Computed values

HISS predicts that Si6GeCSn4 (space group C2) (+2.4% biaxial strain in the (001) plane) (remark: doubtful) has a computed band gap of 0.32 eV. GGA-PBEsol gives zinc-blende GaSb (space group F-43m) a volume of 28.5 Å³/atom. r²SCAN predicts that In4BPSb4 (space group R3m) has a lowest optical phonon at the zone centre (negative if imaginary) of 26.95 cm⁻¹. SCAN predicts that Ta5Ru3 (space group Cmmm) has a density of states within about 0.2 eV of the Fermi level of 0.565 states/eV per atom. revPBE0 gives VAs2 (space group C2/m) (remark: doubtful) a computed smallest direct gap of 0.575 eV. GGA-PBEsol gives Lu2C3N6 (space group C2/m) a mean electron mass of 0.76 m_e. HSE predicts that CV2 (space group P-3m1) (uniaxial [11-20] strain of +1.2%) (remark: doubtful: the cells may differ in a second way, such as a distortion that only some of them made, so their differences needn't come from the stated change; without LO-TO splitting) has a top optical phonon of 751 cm-1. r²SCAN predicts that PbSi3CGe3 (space group Amm2) ((010)-plane biaxial strain: +1.5%) has a volume of 19.6 Å³/atom. GGA-PBEsol predicts that 3R-CuInO2 (+1.5% [11-20] uniaxial strain, lateral dimensions fixed) has a lowest optical phonon at the zone centre (negative if imaginary) of 125.0 cm⁻¹. SevenNet-0 (machine-learned potential) gives TiTaSb (space group I4/mmm) an energy of formation of -0.31 eV/atom. LDA predicts that MgBeC4 (space group Cmmm) (remark: doubtful) has a hole mass (harmonic mean over directions) of 1.556 m_e. MGGAC predicts that MgGeN2 (space group R3m) (remark: doubtful) has a hole mass (harmonic mean over directions) of 0.683 m_e.